Calculated properties

Q: What does DFT (PBEsol) give for the rhombohedral SrNbO₃(112̄0) surface (space group R3̄c, No. 167) (8.5 Å film)?
A: The calculated band-gap energy is 0.00 eV.

Q: What does DFT (PBEsol) give for the cubic TiFeIrGa(110) surface (space group F4̄3m, No. 216) (6.3 Å film)?
A: The D(E) averaged from about 0.2 eV below to about 0.2 eV above EF is 0.925 states/eV per atom, the degree of spin polarisation around EF is -41.05 % and the maximum site-projected spin moment is 1.879 Bohr magnetons.

Task: estimate the DFT (r2SCAN) result for a Nb-for-Ge substitution (Nb_Ge) in monoclinic copper germanium telluride (Cu₂GeTe₃) (space group Cm, No. 8) (1 in 5).
Answer: D(E) averaged from about 0.4 eV below to about 0.4 eV above EF 0.274 states/eV per atom

Q: What does SevenNet-0 (machine-learned potential) give for the hexagonal TiNiGa(101̄0) surface (space group P6̄2m, No. 189) (17.4 Å film)?
A: The surface energy is 1.73 J m-2.

Q: What does DFT (r2SCAN) give for a neutral Se monovacancy (V_Se) in rhombohedral Pd₃Se₂ (space group R32, No. 155) (45-atom cell)?
A: The average outward displacement of the defect's nearest neighbors is -0.001 Å and the maximum atomic displacement in the host lattice is 0.073 Å.

Task: estimate the DFT (r2SCAN) result for Zr substituting for Ti in TiWNiCu (space group P4mm) (25% Zr) (remark: doubtful).
Answer: total magnetization of the cell 1.391 Bohr magnetons and maximum site-projected spin moment 0.568 Bohr magnetons

Q: What does DFT (PBEsol) give for the orthorhombic Cs₂RbI₃(100) surface (space group Immm, No. 71) (10.6 Å film)?
A: The surface energy is 0.16 J m-2.

Q: What does SCAN+rVV10 give for tetragonal Hf₃Ge₂ (space group P4/mbm, No. 127)?
A: The D(E) averaged from about 0.4 eV below to about 0.4 eV above EF is 0.638 states/eV per atom.

Q: What does PET-MAD-S 1.6+D3(BJ) (machine-learned potential) give for a sheet of CaFAt (space group P4/nmm) (3 layers)?
A: The energy of cleavage is 0.23 J m-2.

Q: What does DFT (PBEsol) give for the tetragonal Ta₂AuAl(100) surface (space group I4/mmm, No. 139) (7.8 Å film)?
A: The electron work function is 4.24 eV.

Q: What does DFT (LDA) give for the hexagonal Mg₄In₃(0001) surface (space group P6₃/m, No. 176) (10.6 Å film) (remark: doubtful)?
A: The D(E) averaged from about 0.2 eV below to about 0.2 eV above EF is 0.307 states/eV per atom.

Q: What does r2SCAN+rVV10 give for orthorhombic Mn₂ZrWO₈ (space group Cmmm, No. 65) (remark: not the ground state; doubtful)?
A: The average electron effective mass is 1.52 m₀.

Task: estimate the TASK result for the (101̄0) face of trigonal cesium hexafluoroplatinate(IV) (Cs₂PtF₆) (space group P3̄m1, No. 164) (10.7 Å film).
Answer: EA 2.07 eV

Q: What does HSEsol give for the cubic SnCoGe(110) surface (space group F4̄3m, No. 216) (14.5 Å film)?
A: The calculated band-gap energy is 0.00 eV.

Q: What does DFT (r2SCAN) give for the (100) surface of Gd2BiO2 (space group I4/mmm) (7.7 Å film) (remark: doubtful)?
A: The D(E) averaged from about 0.2 eV below to about 0.2 eV above EF is 0.164 states/eV per atom and the degree of spin polarisation around EF is 18.89 %.

Task: estimate the hybrid DFT (HSE06) result for tetragonal Sc₂Ti₂BiSb (space group I4mm, No. 107).
Answer: D(E) averaged from about 0.4 eV below to about 0.4 eV above EF 0.834 states/eV per atom

Q: What does HSEsol give for the (101) surface of Ca5Ag4Zn (space group P4/mmm) (7.2 Å film)?
A: The calculated band-gap energy is 0.00 eV.

Task: estimate the DFT (PBEsol) result for monoclinic Co₃Pt₂Ni₄ (space group C2/m, No. 12).
Answer: cell parameter a 7.997 Å, cell length b 3.582 Å, lattice constant c 7.648 Å, density 12.79 g cm⁻³, average nearest-neighbor distance ⟨dNN⟩ 2.494 Å and β angle of the conventional unit cell 108.2 °

Task: estimate the hybrid DFT (HSE06) result for an Au-for-Cu substitution (Au_Cu) in tetragonal Ca₂Pt₃CuGa₄ (space group P4̄m2, No. 115) (1 in 4).
Answer: D(E) averaged from about 0.4 eV below to about 0.4 eV above EF 0.373 states/eV per atom

Q: What does DFT (r2SCAN) give for neutral Zr on the In site (Zr_In) (site 1 of 2) in hexagonal Zr₃In (space group P6₃/mmc, No. 194) (32-atom cell)?
A: The average outward displacement of the defect's nearest neighbors is 0.000 Å and the maximum atomic displacement in the host lattice is 0.011 Å.

Task: estimate the DFT (PBEsol) result for the cubic Fe₂Rh₆B(111) surface (space group Fm3̄m, No. 225) (13.4 Å film).
Answer: D(E) averaged from about 0.2 eV below to about 0.2 eV above EF 0.801 states/eV per atom, degree of spin polarisation around EF 4.30 % and maximum site-projected spin moment 3.301 Bohr magnetons

Task: estimate the DFT (LDA) result for a neutral Cl monovacancy (V_Cl) (1-fold site) in monoclinic manganese tetrachloride (MnCl₄) (space group P2/c, No. 13) (30-atom cell, Cl-rich) (remark: doubtful: it includes the strain energy of another functional's geometry).
Answer: energy of formation 1.11 eV

Q: What does DFT (r2SCAN) give for In substituting for Sn (5-fold site) in CaRhIrSn2 (space group P4/nmm) (12.5% In)?
A: The D(E) averaged from about 0.4 eV below to about 0.4 eV above EF is 0.444 states/eV per atom.

As measured, Mo3Si (Pm-3n) has a Young's modulus of 295 GPa (A15), a C11 of 505 GPa (single crystal, nanoindentation) and a C44 of 130 GPa (single crystal, nanoindentation).
Task: estimate the PET-OMat-S (machine-learned potential) result for A15 trimolybdenum silicide (space group Pm3̄n, No. 223).
Answer: isotropic shear modulus μ (Hill approximation) 133.7 GPa, polycrystalline Young's modulus (Hill) 338.8 GPa, c11 483.0 GPa, c12 122.3 GPa, c44 109.2 GPa and Hill-averaged Poisson ratio 0.267